With HISS+SOC, we obtain for Cu₃Pd (100) [I4/mmm] (3.7 Å film) (remark: doubtful: it includes the strain energy of another functional's geometry) a surface energy of 1.5 J/m2.